When the reaction [Hf(OH)$_{2}$(H$_{2}$O)$_{6}$]²⁺ + H$_{3}$PO$_{4}$ ⇌ [Hf(HPO$_{4}$)(H$_{2}$O)$_{6}$]²⁺ + 2 H$_{2}$O in aqueous solution (ligand, in any protonation state: phosphate) is calculated with LC-ωPBE-D3(BJ)/SMD//B3LYP-D4 with no outer waters (remark: not checked against measurements, and ωB97M-V/SMD's mean absolute error on binding constants is 8.1 log units), the log K at 25 °C is 10.0. When the formation of [NbO(C2H6O7P2)(OH)(H2O)2] from [NbO(OH)3(H2O)2] and C2H8O7P2 in aqueous solution with release of 2 H2O (ligand, in any protonation state: 1-hydroxyethane-1,1-diphosphonate) is calculated with PBE0-D3(BJ)/SMD//B3LYP-D4 with 12 explicit outer waters (remark: not checked against measurements, and ωB97M-V/SMD's mean absolute error on binding constants is 1.8 log units; a species often fell apart among outer waters), the log K at 25 °C is 10.6. We ran ωB97M-V/SMD//B3LYP-D4 with 12 explicit outer waters on [TaO(OH)$_{3}$(H$_{2}$O)$_{2}$](aq) + C$_{2}$H$_{8}$O$_{7}$P$_{2}$ ⇌ [Ta(C$_{2}$H$_{6}$O$_{7}$P$_{2}$)(OH)$_{3}$(H$_{2}$O)](aq) + 2 H$_{2}$O (ligand, in any protonation state: 1-hydroxyethane-1,1-diphosphonate) (remark: not checked against measurements, and ωB97M-V/SMD's mean absolute error on binding constants is 1.8 log units) and found that its log K at 25 °C is 11.5 and its Δ$_{r}$G° at 25 °C is -65.5 kJ mol⁻¹. We ran ωB97M-V/C-PCM//B3LYP-D4 with no outer waters on the exchange reaction H$_{2}$O$_{2}$ + [B(HO$_{2}$)(OH)$_{3}$]⁻ ⇌ H$_{2}$O + [B(HO$_{2}$)$_{2}$(OH)$_{2}$]⁻ in aq. solution (ligand, in any protonation state: peroxide) (remark: not checked against measurements, and ωB97M-V/SMD's mean absolute error on binding constants is 8.1 log units) and found that its log K at 25 °C is 1.8.